Computed values

trigonal In6Te3Se2S (P3m1, no. 156) was studied in PBE+D3 (remark: doubtful: it includes the strain energy of another functional's geometry), where its formation energy equals -0.42 eV/atom.

Within SevenNet-l3i5 (machine-learned potential), tetragonal FeTe (P4/nmm, no. 129) (remark: doubtful: it includes the strain energy of another functional's geometry) is found to have a formation energy of -0.10 eV/atom.

Cs3Bi2Br9 (P-3m1) was studied in SevenNet-l3i5 (machine-learned potential), where its formation energy equals -1.36 eV/atom.

Within GGA-PBE, hexagonal HfCsBr3 (P63/mmc, no. 194) (remark: doubtful: it includes the strain energy of another functional's geometry) is found to have a formation energy of -1.39 eV/atom.